We ran HSE06 on wurtzite-kesterite Ag2ZnSiS4 (-1% uniaxial strain along [001]) and found that its lowest q = 0 optical phonon frequency ν_opt (minus sign if imaginary) is 37.52 cm-1.
We ran PET-MAD-S 1.6+D3(BJ) (machine-learned potential) on cubic Ag3TaSe4 (P-43m, no. 215) and found that its lowest q = 0 optical phonon frequency ν_opt (minus sign if imaginary) is 31.18 cm-1, its lattice thermal conductivity at 300 K, averaged over x, y and z is 0.607 W/(m K) and its directionally averaged lattice thermal conductivity at 300 K without isotope scattering is 0.608 W/(m K).
We ran PBEsol on cubic Rb2LiGaF6 (Fm-3m, no. 225) and found that its lowest q = 0 optical phonon frequency ν_opt (minus sign if imaginary) is 104.3 cm-1, its average high-frequency dielectric constant is 2.304, its zero-frequency electronic refractive index (directional average) is 1.518 and its birefringence Δn (ne − no) is 0.000.
When trigonal AcScSeO6 (P312, no. 149) is calculated with r2SCAN+D3(BJ), the lowest q = 0 optical phonon frequency ν_opt (minus sign if imaginary) is 75.74 cm-1, the average high-frequency dielectric constant is 3.785, the zero-frequency electronic refractive index (directional average) is 1.946 and the birefringence Δn (ne − no) is -0.101.